r2SCAN+rVV10 gives Cs2Hg2SnBr4 (I4/mmm, #139) an electric field gradient (EFG) Vzz at cesium nuclei of 2.99 ×10²¹ V/m², a quadrupole asymmetry parameter for cesium of 0.00, a magnitude of e²qQ/h at the Cs site of 0.248 MHz, a Cs NQR frequency ν_NQR (highest line) of 0.053 MHz, an electric field gradient (EFG) Vzz at tin nuclei of -21.5 ×10²¹ V/m² and a quadrupole asymmetry parameter for tin of 0.00.

DFT (r2SCAN) gives Ga2MoO4(SeO3)2 (Pnma, #62) a shear modulus G of 29.3 GPa, a Young's modulus of elasticity of 72.4 GPa, a Poisson ratio of 0.23, a density of 4.60 g/cm^3, a bulk modulus −V(∂P/∂V) of 42.9 GPa and an elastic anisotropy index Aᵁ of 1.1.

hybrid DFT (HSE06) gives Y3Ag4AsS8 (R-3m, #166) a computed band gap including spin-orbit coupling of 1.20 eV.

r2SCAN+rVV10 predicts that UO2Br (Cmcm, #63) has a shear modulus G of 31.8 GPa, a Young's modulus of elasticity of 79.1 GPa, a Poisson ratio of 0.24, a density of 7.00 g/cm^3, a bulk modulus −V(∂P/∂V) of 30.4 GPa and an elastic anisotropy index Aᵁ of 7.6.

DFT (r2SCAN) predicts that CsBa2ReO6 (R-3, #148) has an O 2p orbital occupancy per atom of 5.1 and a DOS-weighted average of E − E_VBM over occupied O 2p states of -1.89 eV.

DFT (r2SCAN) gives Ba2CuGe2Si (Fmmm, #69) a C44 of 33.9 GPa, a C55 of 48.5 GPa and a C66 of 33.6 GPa.

hybrid DFT (HSE06) predicts that Cs3Dy2US6 (C2/m, #12) (remark: 4f levels left out) has a computed smallest direct band-gap energy Eg,dir of 0.81 eV.

DFT (r2SCAN) gives Sr2Ta2O7 (strontium pyrotantalate) (Cmc21, #36) a shear modulus G of 74.9 GPa, a Young's modulus of elasticity of 187 GPa, a Poisson ratio of 0.25, a density of 7.00 g/cm^3, a bulk modulus −V(∂P/∂V) of 114 GPa and an elastic anisotropy index Aᵁ of 0.88.